{"compound": "monoclinic Sc₂Cr₄Al₃C₃", "space_group": "C2/c, #15", "method": "r2SCAN meta-GGA", "modulus of rigidity [GPa]": 113, "tensile modulus [GPa]": 267, "Poisson's ratio": 0.18, "ρ [g/cc]": 4.51, "B [GPa]": 139, "universal anisotropy index A^U": 0.05}
{"compound": "monoclinic RbSm(CO₃)₂", "space_group": "C2/c, #15", "method": "r2SCAN meta-GGA", "E(VB) − E(VB−1) [eV]": 0.16}
{"compound": "tetragonal PuSn₄Te₅", "space_group": "I4/mmm, #139", "method": "HSE06 hybrid DFT", "theoretical band gap [eV]": 0.00}
{"compound": "Ba2In3Ga4Ge", "space_group": "P-4m2", "method": "r2SCAN meta-GGA", "principal component of the electric field gradient at the barium site [×10²¹ V/m²]": 2.00, "EFG asymmetry parameter η at the Ba site": 0.39, "Ba quadrupolar coupling constant C_Q (absolute value) [MHz]": 11.4, "highest nuclear quadrupole resonance frequency of barium [MHz]": 5.85, "principal component of the electric field gradient at the germanium site [×10²¹ V/m²]": -10.8, "EFG asymmetry parameter η at the Ge site": 0.00}